Simulation summary

With ωB97M-V//ωB97X-D3(BJ), we obtain for the gas-phase dissociative ionization e⁻ + ZrHCl2 → ZrHCl + Cl⁺ + 2 e⁻ (remark: not checked against measurements) an Eth (thermochemical, 0 K) of 18.33 eV.
Calculations on the gas-phase dissociative ionization e⁻ + Se(SMe)2 → Se(SMe) + SMe⁺ + 2 e⁻ with CCSD(T)//ωB97X-D3(BJ) (remark: not checked against measurements) yield an Eth (thermochemical, 0 K) of 11.33 eV.
Calculations on the gas-phase electron-impact reaction e + CH2(SiH3)2 → CH2SiH3⁺ + SiH3 + 2e with rearrangement of the cation (parent molecule: 1,3-disilapropane) with r2SCAN-D4//ωB97X-D3(BJ) (remark: not checked against measurements) yield an Eth (thermochemical, 0 K) of 10.56 eV.
Calculations on the gas-phase ion-pair dissociation e⁻ + CuF(OH) → Cu(OH)⁺ + F⁻ + e⁻ with B2GP-PLYP-D3(BJ)//ωB97X-D3(BJ) (remark: not checked against measurements) yield an Eth (thermochemical, 0 K) of 9.29 eV.
Calculations on the gas-phase dissociative ionization e⁻ + HfCl3(OAc) → HfCl2(OAc) + Cl⁺ + 2 e⁻ with r2SCAN-D4//ωB97X-D3(BJ) (remark: not checked against measurements) yield an Eth (thermochemical, 0 K) of 18.25 eV.
Calculations on the gas-phase dissociative electron attachment e⁻ + Rh(EtCp)(C2H4)2 → Rh(C2H4)2⁻ + EtCp with ωB97M-V//ωB97X-D3(BJ) (remark: not checked against measurements) yield an Eth (thermochemical, 0 K) of 2.45 eV.
With ωB97M-V//ωB97X-D3(BJ), we obtain for dissociative ionization of gaseous Rh(O)H into RhH + O⁺ + 2 e⁻ by electron impact (remark: not checked against measurements) an Eth (thermochemical, 0 K) of 17.30 eV.
Calculations on the gas-phase dissociative ionization e⁻ + MoO2(NEt2) → MoO2⁺ + NEt2 + 2 e⁻ with B2GP-PLYP-D3(BJ)//ωB97X-D3(BJ) (remark: not checked against measurements; spin-contaminated) yield an Eth (thermochemical, 0 K) of 12.64 eV.